Simulation summary

1. Li/P co-doped zinc-blende GaN (8.33% Li and 8.33% P, as fractions of cation sites), stress-free, one quasi-random Ga40Li4P4N48 cell: HSE06 on r²SCAN+rVV10 geometries (remark: not checked against measurements) valence band offset relative to the wurtzite phase (anion-aligned) 0.42 eV, conduction band edge position relative to the wurtzite conduction band edge, aligned at the anions 0.37 eV
2. antipolar o-Hf0.75Zr0.25O2 (Pbca) with 12.5% Ga cation substitution compensated by 3.12% vacancies on the O sublattice, stress-free, one quasi-random Hf21Zr7Ga4O62 cell: DFT (r2SCAN) (remark: not checked against measurements) energy relative to the polar orthorhombic Pca2_1 phase 22.4 meV per formula unit
3. gaseous LaS, name: lanthanum monosulfide: binary-encounter-Bethe (BEB) theory on G0W0 levels//ωB97X-D3(BJ) (remark: not checked against measurements) σ_ion (total, electron impact, 8 eV) 1.12 Å², σ_ion (total, electron impact, 10 eV) 3.31 Å², σ_ion (total, electron impact, 12 eV) 5.46 Å², σ_ion (total, electron impact, 15 eV) 7.85 Å², σ_ion (total, electron impact, 20 eV) 10.3 Å², σ_ion (total, electron impact, 30 eV) 12.6 Å²
4. pristine monoclinic ZrO2(-111), Si atom (bonded to 3 H and N, and to O of the surface) of intact adsorbed trisilylamine, coverage 0.75 per nm²: r²SCAN ΔSCF on r²SCAN+rVV10 geometries (remark: not checked against measurements; at best metastable, as a reacted form is lower) Si 2p3/2 CLS (reference: Si bonded to 3 H and N in SiH3(NSi2H6) gas) -1.46 eV, initial-state contribution to the Si 2p3/2 core-level shift relative to Si bonded to 3 H and N in gaseous SiH3(NSi2H6) 0.17 eV, Si 2p3/2 core-level shift, final-state (screening) term, referenced to Si bound to 3 H and N in gaseous SiH3(NSi2H6) -1.63 eV
5. diamond cubic Si (Fd-3m), Ir on Si's site, net spin 0 μB at charge +1 and 1 μB at charge 0: HISS (remark: such values missed their lab check) full width at half maximum of the emission band at 0 K for electron capture at charge +1 0.13 eV, FWHM at 0 K of the luminescence from hole capture by a centre of charge 0 0.12 eV
6. aqueous Ge–O bond hydrolysis in the SiGe oxide cluster model Ge(OH)F2-OSiH3, 3 further explicit waters, in pure water, associative path: r²SCAN-D4/SMD//B3LYP-D4 (remark: this method missed its lab check; in ωB97M-V/SMD it lies below a neighboring minimum, so is no barrier from that side) ΔG‡ of TS3 (step with 2 H transfers) with respect to the separated reactants at 25 °C -7.7 kJ mol⁻¹, free energy of the H-transfer transition state TS4 relative to the isolated reactants at 25 °C -4.7 kJ mol⁻¹
7. Mo(110), with half a layer of O in threefold hollows (2×1), one impact of a neutral 25 eV Xe atom, incident along the normal, on a line that passes 0.97 Å from Mo 0.1 Å below the top and 1.70 Å from Mo at the top, slab at 0 K, at the moment of the greatest force on the projectile: RPBE on r²SCAN geometries (remark: not checked against measurements; one trajectory, not a mean) system potential energy measured from that of the unperturbed target and the free projectile 11.82 eV
8. MoO2Br2* on Mo3Si(110) (Si-terminated) with 7.4 Br per nm² pre-adsorbed, 1.35 nm² cell: RPBE//rev-vdW-DF2 (remark: the same calculation in rev-vdW-DF2 missed its lab check on clean surfaces; it may split as it lands; it binds differently on the clean surface) change in adsorption energy relative to the clean surface (positive = weaker binding) 1.53 eV
9. amorphous In-Ga-Zn oxide (In:Ga:Zn = 2:3:1), In atom (bonded to 5 O; to 6 O without the defect; 2.46 Å from the defect) at an O vacancy (charge +2; the missing O was bonded to 2 In and 2 Ga; nearest metals Ga at 2.4 Å, In at 2.5 Å, Ga at 2.6 Å, In at 2.9 Å and In at 3.6 Å): DFT (r2SCAN) (remark: not checked against measurements; a learned potential made the glass; without the cell's charged background, about 0.2 eV higher per unit of positive charge; with the core hole its sign may differ) In 1s binding energy shift without final-state effects, relative to the In average in the defect-free film 0.47 eV, initial-state contribution to the In 1s binding energy shift, referenced to the same atom with no defect present 0.66 eV
10. indium gallium oxide (amorphous, 1 In per 2 Ga), Ga atom (bonded to 4 O; 3.43 Å from the defect) at an O vacancy (charge 0; the missing O was bonded to 3 Ga; nearest metals Ga at 1.6 Å, Ga at 2.0 Å, Ga at 2.1 Å, In at 3.3 Å and Ga at 3.4 Å): DFT (r2SCAN) (remark: not checked against measurements; a learned potential made the glass; includes a lasting rearrangement of the glass; with the core hole its sign may differ) Ga 1s binding energy shift without final-state effects, relative to the Ga average in the defect-free film 0.09 eV, initial-state contribution to the Ga 1s binding energy shift, referenced to the same atom with no defect present -0.07 eV
11. [Ba(C4H5O6)(H2O)8]+ (solvent: water), tricapped trigonal prismatic, singlet, ligand bound by 1 carboxyl O, protonated at alcohol O ×2 and carboxyl O; ligand, in any protonation state: L-tartrate: ωB97M-V/SMD//B3LYP-D4 with no outer waters partial charge on Ba from IAO population analysis 1.81 e, intrinsic atomic orbital charge on the L-tartrate ligand -0.90 e, mean net charge per inner-sphere water molecule in the intrinsic atomic orbital basis 0.01 e, IAO charge on the most positive H 0.429 e
12. protolytic ligand substitution of MoI4(g) with CH3CH(CH3)OH(g) that produces Mo(CH3CH(CH3)O)I3(g) and releases HI(g): transition-state theory with Eckart tunneling on PW6B95-D3(BJ)//ωB97X-D3(BJ) (remark: the same calculation in ωB97M-V missed its lab check on rates) log10 k at 100 °C (high-pressure limit, k in cm³ molecule⁻¹ s⁻¹) -18.3, log10 k at 200 °C (high-pressure limit, k in cm³ molecule⁻¹ s⁻¹) -17.6, log10 k at 300 °C (high-pressure limit, k in cm³ molecule⁻¹ s⁻¹) -17.1, log10 k at 400 °C (high-pressure limit, k in cm³ molecule⁻¹ s⁻¹) -16.7
13. a shorted capacitor of polar (Pca21) ZrO2 (001) between Ti-ended TiN(111) electrodes, 8 cation planes thick, rock-salt TiN strained to fit the film, abrupt single-domain model, polarization counted from cubic fluorite, with 1/2 O removed for each outermost cation at its top interface, at the top electrode: PBEsol with a finer k-mesh on r²SCAN+rVV10 geometries (remark: the same calculation in r2SCAN+rVV10 missed its lab check; a band edge is near the Fermi level in r2SCAN+rVV10, so carriers may spill into the film; electrons in the film probably pin an interface's barrier; includes any change in the interface's bonding) electron barrier change ΔΦn upon polarization switching (away from the electrode minus toward it) 0.46 eV
14. sapphire (alumina), Zr_Al-Y_Al associate, charge -1, spin 1, about C1 symmetry, nucleus: Zr with 6 O at 2.09 to 2.22 Å, part of the defect and with the most spin: PBEsol on HSE06 geometries (remark: hardly checked against measurements for such a metal; the orbital term is left out, and may be large; the isotropic part lacks core polarization) ⁹¹Zr dipolar hyperfine term T (A∥ = a_iso + 2T) -12.3 MHz
15. rhodium aluminide (Pm-3m, No. 221), vacancy-assisted indium migration, on Al's site, paired with a vacancy of Al: optB86b-vdW on r²SCAN geometries (remark: not checked against measurements) solute–vacancy binding enthalpy at 0 K (positive when the pair is bound) 0.17 eV
16. gallium zinc oxide (amorphous, 1 Ga per 2 Zn), O atom (of those within 4 Å) whose 1s level changes most at an O vacancy holding two H (charge 0): HSE06 on r²SCAN geometries (remark: such values missed their lab check; a learned potential made the glass; some sites include a lasting rearrangement of the glass) average magnitude of C_Q = e²qQ/h for ¹⁷O across 7 sites 3.41 MHz, 7-site minimum of the magnitude of C_Q = eQV_zz/h for O-17 1.90 MHz, ¹⁷O NMR quadrupolar coupling magnitude abs(C_Q), highest of 7 sites 4.93 MHz, standard deviation (1σ) of the magnitude of the ¹⁷O quadrupolar coupling constant C_Q over 7 sites 1.08 MHz
17. interstitial H near the Al2O3/Al0.25Ga0.75N(0001) interface, 4.6 Å into the amorphous Al2O3 from interface 2, the N face, (000-1), of Al0.25Ga0.75N against Al2O3, bonded to 1 O at charge +1, bonded to 2 Al at charge -1: TASK (remark: one site in one model; a metastable level in HSE06; the same calculation in HSE06 missed its lab check) (0/-1) charge transition level above the VBM of Al0.25Ga0.75N 0.76 eV
18. wurtzite AlN (P63mc), Ni on Al's site, charge -1, spin 1, about Cs symmetry, nucleus: N with 3 Al at 1.85 Å and 1 Ni at 2.03 Å, 2.03 Å from the atom with the most spin: r²SCAN on HSE06 geometries (remark: in a test radical the isotropic part was over 25% off the all-electron value) ¹⁴N Fermi contact hyperfine constant 8.65 MHz, dipolar hyperfine coupling T of ¹⁴N (A∥ = A_iso + 2T) 2.32 MHz
19. Y-substituted wurtzite Al0.67Sc0.33N (16.7% cation-site substitution), (0001) film at +3% biaxial strain, one quasi-random Al24Sc16Y8N48 cell, uniform polarization reversal through the layered hexagonal structure: DFT (r2SCAN) (remark: not checked against measurements) ferroelectric switching barrier 75.2 meV per formula unit, energy offset of the reversed-polarization state from the starting state, without dopant migration 0.8 meV per formula unit
20. reaction cyclo[CH2CH2CH2CHCH]* → cyclo[CH2CH2CHCHCH]* + H* on Mo/N-terminated β-Mo2N(001): r²SCAN+rVV10//rev-vdW-DF2 (remark: the same calculation in rev-vdW-DF2 missed its lab check) barrier height from the adsorbed reactant to the transition state 0.35 eV, Ea,app (from the gas-phase reactant) -1.55 eV
21. a-In–Ga–Zn–O with cation ratio In:Ga:Zn = 4:1:1, In atom (bonded to 5 O; 3.04 Å from the defect) at an O vacancy (charge +2; the missing O was bonded to 2 In and 1 Ga; nearest metals Ga at 2.2 Å, In at 2.3 Å, In at 2.4 Å, Zn at 3.0 Å and In at 3.0 Å): DFT (r2SCAN) (remark: such values missed their lab check, which had only other elements; a learned potential made the glass; includes a lasting rearrangement of the glass) ¹¹⁵In quadrupolar coupling constant C_Q 240 MHz, η (EFG) 0.46
22. a-InGaZnO4 with 6.9 surface OH sites per nm², band of the antisymmetric deformation of CH3 bonded to Al (4 modes per cell) at the reacting site after the step O-H* + AlMe3 → O-AlMe2* + CH4, 1.2 nm² cell: DFT (PBEsol) (remark: not checked against measurements; one small patch, and a learned potential made the glass; the product may have lower forms; rough, from few k-points) in-plane infrared intensity Ix + Iy per cell 9.3 km/mol
23. a-In–Ga–Zn–O with cation ratio In:Ga:Zn = 3:2:1, O atom (bonded to 2 In and 2 Ga; 3.92 Å from the defect) at an O vacancy holding one H (charge +1; as H on metal; the missing O was bonded to 2 In and 2 Ga; nearest metals Ga at 1.8 Å, Ga at 2.1 Å, In at 2.5 Å, In at 2.6 Å and In at 3.6 Å): DFT (r2SCAN) (remark: not checked against measurements; a learned potential made the glass; without the cell's charged background, about 0.2 eV higher per unit of positive charge; with the core hole its sign may differ) O 1s binding energy shift without final-state effects, relative to the O average in the defect-free film 0.43 eV, initial-state contribution to the O 1s binding energy shift, referenced to the same atom with no defect present 0.08 eV
24. monoclinic HfO2 (P21/c), Sr on Hf's site next to interstitial Cu, charge +2, spin 1/2, about C1 symmetry, nucleus: Sr with 7 O at 2.28 to 2.53 Å, part of the defect, 2.37 Å from the atom with the most spin: DD-PBE0 on HSE06 geometries electric quadrupole coupling constant of strontium-87 -85.4 MHz, Voronoi spin population of the atom 0.019 electrons